First-principles data

r2SCAN predicts that the point defect $\mathrm{Sn_{Ga}}$ in IrGa$_{4}$Al in I4/mcm, no. 140 (1 out of 16) has an a-axis lattice constant of 6.487 Å, a unit-cell edge length c of 9.641 Å, a ⟨d⟩ from the doped site to its 9 NNs of 2.874 Å and a relative change in volume per atom of 1.832 %.

Stillinger-Weber (force field) predicts that CdZn3S2Te2 in P3m1 has a volume of 25.4 Å3/atom.

HSE06 predicts that the point defect $\mathrm{C_{O}}$ in pyrite iridium oxide (1 out of 16) (remark: doubtful: it includes the strain energy of another functional's geometry) has an energy of substitution of 3.06 eV.

HSE06 predicts that the (11-20) surface of Cs4BeP2 in R-3m (9.0 Å film) has an electron affinity of 1.64 eV.

PBEsol predicts that AlGaO2 in Imm2 has a volume of 13.2 Å3/atom.

r2SCAN+rVV10 predicts that Hf$_{4}$S$_{5}$Se$_{2}$Te in Cm, no. 8 (remark: doubtful: the average over energy may be far from the value at the Fermi level itself, and can even change the other way) has a N(E) within ~0.4 eV of E$_{F}$ of 0.111 states/eV per atom.

rVV10 predicts that a neutral Mo vacancy (site 3 of 4) in Mo4S7Te in P3m1 (36-atom cell, from the pure elements) has a formation energy of 5.46 eV.

HSE06 gives the point defect $\mathrm{Se_{Te}}$ (site 1 of 3) in Cd$_{6}$STe$_{5}$ in C222, no. 21 (1 out of 20) a calculated largest E$_{g}$ near the Fermi energy of 1.483 eV and a calculated electronic gap between occupied and empty levels of 1.483 eV.

LDA predicts that I substituting for Te (site 1 of 2) in YSc2In3Te6 in C2/m (1 in 18) (remark: doubtful: it includes the strain energy of another functional's geometry) has an energy of substitution of -0.12 eV.

r2SCAN+rVV10 gives the point defect $\mathrm{Mo_{Nb}}$ in NbRu$_{2}$Pt in P4/mmm, no. 123 (1 out of 8) an energy of substitution of 1.00 eV.

GAM gives Cd$_{5}$S$_{2}$Te$_{3}$ in Imm2, no. 44 a harmonic average of the effective mass of holes over crystal directions of 0.440 m_0.

r2SCAN gives Nb$_{2}$Co(1 0 1) in I4/mcm, no. 140 (film thickness 3.8 Å) a surface energy of 2.66 J/m2.

PBEsol gives a neutral Co-on-Rh antisite in TaMoRh3Co3 in P-6m2 (24-atom cell) a mean outward relaxation of the nearest neighbours around the defect of -0.030 Å and a maximum host-atom displacement of 0.039 Å.

r2SCAN+SOC gives the point defect $\mathrm{Re_{Mo}}$ in Nb$_{7}$Mo in I4/mmm, no. 139 (1 out of 4) a N(E) within ~0.4 eV of E$_{F}$ of 1.196 states/eV per atom.

r2SCAN predicts that La3Pt4Ge2 in C2/m has a minimum interatomic distance of 2.453 Å.

HSE06 predicts that VCr$_{2}$Mn(1 0 0) in I4/mmm, no. 139 (film thickness 4.0 Å) has a work function Φ of 4.72 eV.